Simulation summary

intermetallic CaMg2Cu4 (space group I4/mcm) by SevenNet-0 (machine-learned potential) -> bulk modulus B 63 GPa
intermetallic LaIrAl6 (space group P4/mmm), neutral Ir antisite on the La site (Ir_La), 32-atom host supercell by HSE06 -> D(E) averaged from about 0.4 eV below to about 0.4 eV above EF 0.356 states/eV per atom
intermetallic CrIrNi (space group P2_1/m) by r2SCAN -> theoretical band gap Eg 0.00 eV
Nb3TaN4O4 (space group C2) by PBEsol -> volume per atom 13.0 A^3/atom
intermetallic PdAu2Zn2 (space group R-3m) by PET-OMat-S (machine-learned potential) -> C44 36.60 GPa, polycrystalline Poisson's ratio ν (Hill average) 0.393, longitudinal acoustic velocity (polycrystalline average) 3.492 km s⁻¹, speed of sound (shear waves, polycrystal) 1.466 km s⁻¹, Debye characteristic temperature from elastic data 196.0 K
Zn3Hg3Se3STe2 (space group Cm) by PBEsol -> volume per atom 26.8 A^3/atom
Ba2CN2Br2 (space group C2/m), (010) surface, film thickness 9.2 Å by r2SCAN -> ionization potential 4.82 eV
NpAl3 (space group Pm-3m), Zr substituting for Np, 1 in 8 by LDA (remark: not the ground state) -> D(E) averaged from about 0.4 eV below to about 0.4 eV above EF 1.497 states/eV per atom, electron spin polarization in an energy window around EF 63.53 %, total spin moment ms of the cell 26.5 Bohr magnetons, highest spin moment of any atom 3.266 Bohr magnetons
intermetallic NbMo5PtAg (space group Pmm2), substitutional In on the Ag site (In_Ag), substituted fraction x = 1/4 by PBEsol -> D(E) averaged from about 0.4 eV below to about 0.4 eV above EF 0.966 states/eV per atom
hexagonal GaInO3 (space group P6_3/mmc), substitutional Hg on the In site (Hg_In), substituted fraction x = 1/8 by r2SCAN -> lattice constant a 3.327 Å, unit-cell parameter c 12.09 Å, mean distance between the dopant and its 6 nearest neighbours 2.280 Å, ΔV_atom/V_atom 0.795 %
NiAu2 (space group I4/mmm) by N12 -> D(E) averaged from about 0.4 eV below to about 0.4 eV above EF 1.150 states/eV per atom
In2GaAl3Sb6 (indium gallium aluminum antimonide) (space group Pmm2), neutral vacancy on the In sublattice (V_In), 48-site supercell, all Δμ = 0 relative to the elemental phases by PBEsol (remark: doubtful) -> defect formation energy 1.96 eV